Simulation summary

HSE06 gives a neutral Mo interstitial in Ta2VMoC2 (P3m1) (24-atom cell) a density of states within about 0.4 eV of the Fermi level of 0.360 states/eV per atom.